La-Ir-Ga compound LaIrGa3 (I4mm), (100) face, 8.6 Å film; DFT-PBEsol (remark: doubtful); density of states within about 0.2 eV of the Fermi energy: 0.546 states/eV per atom